Ca3O(0001) slab (P-3m1)
functional: r²SCAN
surface energy: 0.70 J/m²

ScRu2Al(210) slab (Fm-3m)
functional: r²SCAN
surface energy: 2.08 J/m²

HgCd6Te7(10-10) slab (R3)
functional: r2SCAN+rVV10
surface energy: 0.42 J/m²

chromium arsenide (CrAs) (P63/mmc), (11-24) face
functional: r²SCAN
surface energy: 1.30 J/m²

InAlSb2 (Pmc21), (120) surface
functional: r2SCAN+rVV10
surface energy: 0.57 J/m²

molybdenum sulfide selenide (MoSeS) (P3m1), (0001) face
functional: r2SCAN+rVV10
surface energy: 0.19 J/m²

barium sulfate (BaSO4) (Pnma), (101) face
functional: PBEsol
surface energy: 0.46 J/m²

CsCuZrSe2S (Cmcm), (010) surface
functional: r²SCAN
surface energy: 0.27 J/m²

Ba3Ca3CuSb2(11-20) slab (P-62m)
functional: r²SCAN
surface energy: 0.55 J/m²

Sc4O5(130) slab (I4/m)
functional: r²SCAN
surface energy: 1.12 J/m²

NdCuO3 (R-3c), (12-32) surface
functional: r²SCAN
surface energy: 1.45 J/m²

Na3LuBi2Te6(001) slab (C2/m)
functional: r2SCAN+rVV10
surface energy: 0.45 J/m²

Cu3B2O6(021) slab (Cmmm)
functional: r2SCAN+U+rVV10
surface energy: 0.78 J/m²

cubic PbTiO3 (Pm-3m), (211) surface
functional: r²SCAN
surface energy: 0.85 J/m²

VWMn2Fe2AlSi(112) slab (P-4m2), NSP calculation
functional: r²SCAN
surface energy: 3.19 J/m²

FeCu2Al2(110) slab (I4/mmm), NSP calculation
functional: r²SCAN
surface energy: 1.99 J/m²

A15 Mo3Sn(310) slab
functional: PBEsol
surface energy: 2.47 J/m²

Hg5In2Te8(100) slab (I-4m2)
functional: r2SCAN+rVV10
surface energy: 0.32 J/m²

BiAsS4 (P21), (012) surface
functional: r2SCAN+rVV10
surface energy: 0.19 J/m²

Lu2Zn4ThO4S5 (I-4m2), (001) surface
functional: r²SCAN
remark: may be polar
surface energy: 2.42 J/m²

SrCaN (P3m1), (10-13) surface
functional: r2SCAN+rVV10
surface energy: 0.65 J/m²

Be2Si2SbAs3(011) slab (C2)
functional: r²SCAN
surface energy: 0.91 J/m²

VW4Ge2Si(100) slab (I4/mcm)
functional: PBEsol
surface energy: 2.26 J/m²

Sc5GaS4(001) slab (I4/m)
functional: r²SCAN
surface energy: 0.72 J/m²